First-principles data

gaseous GeH3(OH) (name: hydroxygermane) was studied in binary-encounter-Bethe (BEB) theory on G0W0 levels//ωB97X-D3(BJ) (remark: this method missed its lab check), where its peak total electron-impact ionization cross section equals 6.44 Å².

Within binary-encounter-Bethe (BEB) theory on Hartree-Fock orbitals with an ωB97M-V threshold, gaseous InMe2(SiCl3) (name: dimethyl(trichlorosilyl)indium) (remark: this method missed its lab check) is found to have a peak total electron-impact ionization cross section of 21.5 Å².

Within binary-encounter-Bethe (BEB) theory on Hartree-Fock orbitals with an ωB97M-V threshold, gaseous SiF2(NMe2) (name: (dimethylamido)difluorosilicon) (remark: this method missed its lab check) is found to have a peak total electron-impact ionization cross section of 11.4 Å².

gaseous Ti(OH)4 (name: tetrahydroxotitanium) was studied in binary-encounter-Bethe (BEB) theory on G0W0 levels//ωB97X-D3(BJ) (remark: not checked against measurements), where its peak total electron-impact ionization cross section equals 11.9 Å² and its electron energy at the peak of the ionization cross section equals 92 eV.

gaseous GaH(OH) (name: hydrido(hydroxo)gallium) was studied in binary-encounter-Bethe (BEB) theory on G0W0 levels//ωB97X-D3(BJ) (remark: this method missed its lab check), where its peak total electron-impact ionization cross section equals 5.83 Å².

Within binary-encounter-Bethe (BEB) theory on G0W0 levels//ωB97X-D3(BJ), gaseous SiCl2I2 (name: dichlorodiiodosilane) (remark: this method missed its lab check) is found to have a peak total electron-impact ionization cross section of 20.1 Å².

gaseous SiF2(OH) (name: difluoro(hydroxo)silicon) was studied in binary-encounter-Bethe (BEB) theory on Hartree-Fock orbitals with an ωB97M-V threshold (remark: this method missed its lab check), where its peak total electron-impact ionization cross section equals 5.85 Å².

Within binary-encounter-Bethe (BEB) theory on Hartree-Fock orbitals with an ωB97M-V threshold, gaseous POF2 (name: difluorooxophosphorus) (remark: this method missed its lab check) is found to have a peak total electron-impact ionization cross section of 5.41 Å².

Within binary-encounter-Bethe (BEB) theory on Hartree-Fock orbitals with an ωB97M-V threshold, gaseous AlH(NEtMe) (name: (ethylmethylamido)hydridoaluminium) (remark: this method missed its lab check) is found to have a peak total electron-impact ionization cross section of 14.0 Å².

Within binary-encounter-Bethe (BEB) theory on Hartree-Fock orbitals with an ωB97M-V threshold, gaseous AlBr3(NCMe) (name: (acetonitrile)tribromoaluminium) (remark: this method missed its lab check) is found to have a peak total electron-impact ionization cross section of 20.5 Å².

gaseous Ti(OiPr)3 (name: triisopropoxotitanium) was studied in binary-encounter-Bethe (BEB) theory on G0W0 levels//ωB97X-D3(BJ) (remark: not checked against measurements), where its peak total electron-impact ionization cross section equals 36.1 Å² and its electron energy at the peak of the ionization cross section equals 78 eV.

Within binary-encounter-Bethe (BEB) theory on G0W0 levels//ωB97X-D3(BJ), gaseous Si(OEt)3 (name: triethoxosilicon) (remark: this method missed its lab check) is found to have a peak total electron-impact ionization cross section of 25.8 Å².

gaseous FeH2(CO)2 (name: dicarbonyldihydridoiron) was studied in binary-encounter-Bethe (BEB) theory on G0W0 levels//ωB97X-D3(BJ) (remark: not checked against measurements), where its peak total electron-impact ionization cross section equals 10.8 Å² and its electron energy at the peak of the ionization cross section equals 91 eV.

gaseous IrOF2 (name: difluorooxoiridium) was studied in binary-encounter-Bethe (BEB) theory on G0W0 levels//ωB97X-D3(BJ) (remark: not checked against measurements), where its peak total electron-impact ionization cross section equals 9.11 Å² and its electron energy at the peak of the ionization cross section equals 100 eV.

gaseous VO(OH)3 (name: trihydroxooxovanadium) was studied in binary-encounter-Bethe (BEB) theory on G0W0 levels//ωB97X-D3(BJ) (remark: not checked against measurements), where its peak total electron-impact ionization cross section equals 11.1 Å² and its electron energy at the peak of the ionization cross section equals 96 eV.

gaseous NiCl2(cod) (name: dichloro(1,5-cyclooctadiene)nickel) was studied in binary-encounter-Bethe (BEB) theory on G0W0 levels//ωB97X-D3(BJ) (remark: not checked against measurements), where its peak total electron-impact ionization cross section equals 29.9 Å² and its electron energy at the peak of the ionization cross section equals 78 eV.